Simulation summary

MnBeZn2O4 (space group No. 121), -0.8% [110] uniaxial strain by DFT-HSE06 -> lowest optical phonon at the zone centre (negative if imaginary) 153.7 cm⁻¹
alpha-O (space group C2/m) by HSE06+D3 -> lowest optical phonon at the zone centre (negative if imaginary) 21.35 cm⁻¹
InGa2BAs4 (space group No. 160), -2.4% (0001) biaxial strain by PET-MAD-S 1.6 (machine-learned potential) -> lowest optical phonon at the zone centre (negative if imaginary) 42.86 cm⁻¹
Ti2SnC (space group R3m) by DFT-HSE06 -> lowest optical phonon at the zone centre (negative if imaginary) 101.5 cm⁻¹
SrAlAgSn2 (space group I-4m2) by PET-OMat-S (machine-learned potential) -> lowest optical phonon at the zone centre (negative if imaginary) -62.21 cm⁻¹
wurtzite HgTe (space group P63mc) by DFT-r2SCAN -> lowest optical phonon at the zone centre (negative if imaginary) 17.21 cm⁻¹, lattice thermal conductivity along the c axis at 300 K 0.887 W/(m K) [experiment: HgTe (zincblende, F-43m): thermal conductivity 2.1 W/(m K) (polycrystal, 293 K, lattice part)]
LiInCu4 (space group No. 216) by PET-OMAD-S (machine-learned potential) -> lowest optical phonon at the zone centre (negative if imaginary) 73.61 cm⁻¹
Mo2Ni (space group No. 140) by EAM (force field) -> lowest optical phonon at the zone centre (negative if imaginary) 152.1 cm⁻¹
NiB4 (space group R-3m), +1% biaxial strain in the (0001) plane by DFT-HSE06 -> lowest optical phonon at the zone centre (negative if imaginary) 280.9 cm⁻¹
ordered Sn0.25Si0.75 (space group No. 164), cell parameters taken from GeSi3 by DFT-r2SCAN -> lowest optical phonon at the zone centre (negative if imaginary) 39.01 cm⁻¹
kesterite Cu2CdGeS4 (space group No. 82) by PET-OMat-S (machine-learned potential) -> lowest optical phonon at the zone centre (negative if imaginary) 63.19 cm⁻¹
LaInSe2 (space group P21) by DFT-HSE06 -> lowest optical phonon at the zone centre (negative if imaginary) 24.89 cm⁻¹
Nb2AuC (space group No. 166), +0.5% (10-10) biaxial strain by DFT-r2SCAN -> lowest optical phonon at the zone centre (negative if imaginary) 73.05 cm⁻¹
Y2ZnIn (space group No. 123) by DFT-PBEsol -> lowest optical phonon at the zone centre (negative if imaginary) 103.4 cm⁻¹
2H-WS2, shear strain of +4.5% between the [0001] and [1-100] directions by GFN1-xTB (tight binding) (remark: doubtful: it relaxed to a cell whose proportions differ from the given one's by over 8%) -> lowest optical phonon at the zone centre (negative if imaginary) 19.65 cm⁻¹
dehydroxylated pyrophyllite (Al2Si4O11) by SevenNet-0+D3(BJ) (machine-learned potential) -> lowest optical phonon at the zone centre (negative if imaginary) 64.17 cm⁻¹
Ba2H3Br (space group No. 164) by DFT-PBEsol -> lowest optical phonon at the zone centre (negative if imaginary) 70.66 cm⁻¹, mean electronic relative permittivity 4.566, long-wavelength refractive index (mean over directions) 2.137
Heusler TiCu2Al, -0.8% (001) biaxial strain by DFT (LDA) -> lowest optical phonon at the zone centre (negative if imaginary) 147.4 cm⁻¹
Nb3CoAl3Ga2 (space group No. 189) by DFT-PBEsol -> lowest optical phonon at the zone centre (negative if imaginary) 119.9 cm⁻¹
RuSn2 (space group No. 140), +1.6% (100) biaxial strain by DFT-r2SCAN -> lowest optical phonon at the zone centre (negative if imaginary) 75.60 cm⁻¹
In2AsPSe8 (space group No. 1) by r²SCAN+D3(BJ) -> lowest optical phonon at the zone centre (negative if imaginary) 39.98 cm⁻¹
VRuO4 (space group No. 65), cell parameters taken from TaRuO4 by DFT-r2SCAN -> lowest optical phonon at the zone centre (negative if imaginary) -319.7 cm⁻¹
beta-PbO2 (space group No. 136), under biaxial strain of +2.4% in the (100) plane, other dimensions fixed by PET-OMAD-S (machine-learned potential) -> lowest optical phonon at the zone centre (negative if imaginary) 83.25 cm⁻¹
Sr2CdBi2 (space group No. 36) by DFT-r2SCAN -> lowest optical phonon at the zone centre (negative if imaginary) 41.64 cm⁻¹